r2SCAN meta-GGA predicts that LaAgOTe [P4/mmm] has a density of 7.12 g/cm³, an energy above competing phases of 26 meV/atom and a cohesive energy of 5.06 eV/atom.
r2SCAN meta-GGA gives NbAs2 [C2/m] a density of 7.38 g/cm³, an energy above competing phases of -80 meV/atom, a cohesive energy of 4.67 eV/atom and a states at Fermi level of 0.07 per eV per atom. As measured, NbAs2 (C2/m) has a density of 7.41 g/cm³ (monoclinic).
r2SCAN meta-GGA gives Sc3B4S [P-6m2] a density of 3.70 g/cm³, an energy above competing phases of 65 meV/atom, a cohesive energy of 6.12 eV/atom and a states at Fermi level of 0.35 per eV per atom.
r²SCAN+rVV10 predicts that Ag2Ti2O2(AsO4)(PO4) [Pna21] has a density of 4.56 g/cm³, an energy above competing phases of 16 meV/atom and a cohesive energy of 5.36 eV/atom.